Computed values

Calculations on the reaction SiH3* → SiH3(g) (desorption of a radical) at a surface Si atom at a step's edge on H-covered 4H-SiC(000-1) with bilayer steps, apart from the reacting sites (neighbouring Si atom carrying H, lateral cell area 2.62 nm²) with rev-vdW-DF2//r2SCAN+rVV10 (remark: not checked against measurements) yield an energy change on desorption of 3.08 eV.

With HSE06-D3(BJ)//r2SCAN+rVV10, we obtain for the reaction CH3* → CH3(g) (desorption of a radical) at a surface Ga atom on otherwise clean GaAs(111)A-2×2 (a neighbouring As bears nothing, 1.66 nm² cell) (remark: not checked against measurements) an energy change on desorption of 1.40 eV.